DFT results

Formula; Space group; Method; Shear modulus G [GPa]; Elastic modulus (E) [GPa]
Zr4Bi4BaRb5CsO18; P2/m, No. 10; DFT-r2SCAN; 28; 67